CCSD(T)//ωB97X-D3(BJ) run on gas-phase dissociative electron attachment e⁻ + SnMeF2 → SnMeF + F⁻ (remark: not checked against measurements) finished: minimum energy thermochemically required for the reaction at 0 K = 0.21 eV
hybrid DFT (HSE06) run on polar orthorhombic (Pca21) Hf0.5Zr0.5O2 with Be on 9.38% of the cation sites and compensating vacancies on 4.69% of the O sites, fully relaxed, one Zr15Hf14Be3O61 special quasirandom structure (SQS), single-domain, x_1 along the long axis and x_3 along P, with P referenced to fluorite (remark: not checked against measurements) finished: piezoelectric stress constant e33 = -0.65 C/m2, piezoelectric stress constant e31 = -1.23 C/m2, piezoelectric stress constant e32 = -0.97 C/m2, piezoelectric stress constant e15 = -0.08 C/m2, piezoelectric stress constant e24 = 0.35 C/m2